First-principles data

amorphous InGaZnO4 (cooled at 270 K/ps), O atom (bonded to 2 In and 1 Ga; to 3 In and 1 Ga without the defect; 2.87 Å from the defect) at an O vacancy with one H 4.6 Å away (charge +1; as H on metal; the missing O was bonded to 1 In and 3 Zn; the metals nearest to the vacant site are Zn at 1.9 Å, Zn at 2.3 Å, In at 2.6 Å, Zn at 2.9 Å and Ga at 3.2 Å) by r2SCAN (remark: such values missed their lab check; a learned potential made the glass; includes a lasting rearrangement of the glass) → ¹⁷O quadrupolar coupling constant C_Q 5.49 MHz, EFG tensor asymmetry 0.49
a-In–Ga–Zn–O with cation ratio In:Ga:Zn = 1:1:4, O atom (bonded to 1 In, 1 Ga and 2 Zn; 2.82 Å from the defect) at an O vacancy holding one H (charge -1; as H on metal; the missing O was bonded to 1 Ga and 2 Zn; nearest metals Ga at 1.6 Å, Zn at 1.7 Å, Zn at 2.3 Å, Zn at 3.1 Å and Zn at 3.2 Å) by r2SCAN (remark: such values missed their lab check; a learned potential made the glass; metals trap two of the electrons, and in HSE06 such forms are almost never as stable as charge +1; the sign means little, as η is near 1) → ¹⁷O quadrupolar coupling constant C_Q -2.60 MHz, EFG tensor asymmetry 0.97
amorphous InGaO_x (In/Ga = 1/5), O atom (bonded to 3 Ga at 1.82 to 2.05 Å), non-defective cell, melt-quench realization 3 by r²SCAN with semicore states (remark: such values missed their lab check; a learned potential made the glass) → ¹⁷O quadrupolar coupling constant C_Q 5.01 MHz
amorphous InGaO_x (In/Ga = 2/1), O atom (bonded to 4 In at 2.13 to 2.26 Å), non-defective cell, melt-quench realization 5 by r²SCAN with semicore states (remark: such values missed their lab check; a learned potential made the glass) → ¹⁷O quadrupolar coupling constant C_Q 2.04 MHz
amorphous InGaO_x (In/Ga = 1/1), O atom (bonded to 1 In and 3 Ga; 2.65 Å from the defect) at an O vacancy holding one H (charge -1; as H on metal; the missing O was bonded to 3 In and 1 Ga; nearest metals Ga at 1.9 Å, In at 2.4 Å, In at 2.6 Å, In at 2.7 Å and In at 3.1 Å) by LAK on r²SCAN geometries (remark: such values missed their lab check; a learned potential made the glass; it may ionize in a larger cell; metals trap two of the electrons, and in HSE06 such forms are almost never as stable as charge +1; includes a lasting rearrangement of the glass) → ¹⁷O quadrupolar coupling constant C_Q -1.53 MHz
a-In–Ga–Zn–O with cation ratio In:Ga:Zn = 2:1:1, O atom (bonded to 1 Ga and 3 Zn at 1.90 to 2.32 Å), non-defective cell, melt-quench realization 8 by r²SCAN with semicore states (remark: such values missed their lab check; a learned potential made the glass) → ¹⁷O quadrupolar coupling constant C_Q 2.10 MHz
amorphous InZnO_x (In/Zn = 2/1), O atom (bonded to 4 In at 2.15 to 2.22 Å), non-defective cell, melt-quench realization 7 by LAK on r²SCAN geometries (remark: such values missed their lab check; a learned potential made the glass; the sign means little, as η is near 1) → ¹⁷O quadrupolar coupling constant C_Q -1.06 MHz
a-In–Ga–Zn–O with cation ratio In:Ga:Zn = 1:3:6, O atom (bonded to 1 In, 1 Ga and 1 Zn; 2.66 Å from the defect) at an O vacancy holding one H (charge -1; as H on metal; the missing O was bonded to 1 Ga and 3 Zn; nearest metals Zn at 1.5 Å, Ga at 1.7 Å, Zn at 2.0 Å, Zn at 2.3 Å and Ga at 3.4 Å) by r2SCAN (remark: such values missed their lab check; a learned potential made the glass; metals trap two of the electrons, and in HSE06 such forms are almost never as stable as charge +1) → ¹⁷O quadrupolar coupling constant C_Q 5.07 MHz, EFG tensor asymmetry 0.66
a-In–Ga–Zn–O with cation ratio In:Ga:Zn = 2:1:3, O atom (bonded to 2 Ga and 1 Zn at 1.83 to 1.89 Å), non-defective cell, melt-quench realization 6 by r²SCAN with semicore states (remark: such values missed their lab check; a learned potential made the glass) → ¹⁷O quadrupolar coupling constant C_Q 5.16 MHz
amorphous InGaO_x (In/Ga = 1/2), O atom (bonded to 2 In and 2 Ga; 3.35 Å from the defect) at an O vacancy (charge +2; the missing O was bonded to 1 In and 2 Ga; nearest metals Ga at 2.1 Å, In at 2.1 Å, Ga at 2.2 Å, Ga at 2.6 Å and Ga at 3.4 Å) by HSE06 on r²SCAN geometries (remark: such values missed their lab check; a learned potential made the glass) → ¹⁷O quadrupolar coupling constant C_Q -3.73 MHz
amorphous InGaO_x (In/Ga = 3/1), O atom (bonded to 4 In; 3.57 Å from the defect) at interstitial H (charge -1; as a hydroxyl; nearest metals In at 2.4 Å, In at 2.6 Å, In at 2.8 Å, In at 2.8 Å and In at 3.5 Å) by LAK on r²SCAN geometries (remark: such values missed their lab check; a learned potential made the glass; it may ionize in a larger cell; metals trap two of the electrons, and in HSE06 such forms are almost never as stable as charge +1; includes a lasting rearrangement of the glass) → ¹⁷O quadrupolar coupling constant C_Q -1.83 MHz
amorphous Ga-Zn oxide (Ga:Zn = 2:1), O atom (bonded to 3 Ga; 2.95 Å from the defect) at interstitial H (charge +1; as a hydroxyl; nearest metals Zn at 2.3 Å, Ga at 2.4 Å, Ga at 2.9 Å, Zn at 3.0 Å and Ga at 3.1 Å) by LAK on r²SCAN geometries (remark: such values missed their lab check; a learned potential made the glass; includes a lasting rearrangement of the glass) → ¹⁷O quadrupolar coupling constant C_Q 5.90 MHz
amorphous GaZnO_x (Ga/Zn = 5/1), O atom (bonded to 2 Ga and 1 Zn; 3.74 Å from the defect) at an O vacancy holding one H (charge +1; as H on metal; the missing O was bonded to 3 Ga; nearest metals Ga at 1.9 Å, Ga at 2.0 Å, Ga at 2.1 Å, Ga at 3.0 Å and Ga at 3.5 Å) by HSE06 on r²SCAN geometries (remark: such values missed their lab check; a learned potential made the glass; the sign means little, as η is near 1) → ¹⁷O quadrupolar coupling constant C_Q -5.52 MHz
a-In–Ga–Zn–O with cation ratio In:Ga:Zn = 2:3:1, O atom (bonded to 1 In and 2 Ga; 3.36 Å from the defect) at interstitial H (charge +1; as a hydroxyl; nearest metals Zn at 2.3 Å, Ga at 2.6 Å, In at 2.6 Å, In at 2.7 Å and Ga at 2.9 Å) by HSE06 on r²SCAN geometries (remark: such values missed their lab check; a learned potential made the glass) → ¹⁷O quadrupolar coupling constant C_Q 5.05 MHz
amorphous In-Zn oxide (In:Zn = 5:1), O atom (bonded to 3 In and 1 Zn; 3.67 Å from the defect) at an O vacancy holding one H (charge +1; as H on metal; the missing O was bonded to 4 In; nearest metals In at 2.0 Å, In at 2.4 Å, In at 2.4 Å, In at 2.9 Å and In at 3.4 Å) by r2SCAN (remark: such values missed their lab check; a learned potential made the glass) → ¹⁷O quadrupolar coupling constant C_Q 1.48 MHz, EFG tensor asymmetry 0.76
a-In–Ga–Zn–O with cation ratio In:Ga:Zn = 3:2:1, O atom (bonded to 1 In and 2 Ga; 2.89 Å from the defect) at an O vacancy (charge +2; the missing O was bonded to 4 In; nearest metals In at 2.3 Å, In at 2.4 Å, In at 2.6 Å, In at 2.7 Å and Ga at 3.3 Å) by r2SCAN (remark: such values missed their lab check; a learned potential made the glass; the structure isn't a minimum in HSE06) → ¹⁷O quadrupolar coupling constant C_Q 5.70 MHz, EFG tensor asymmetry 0.63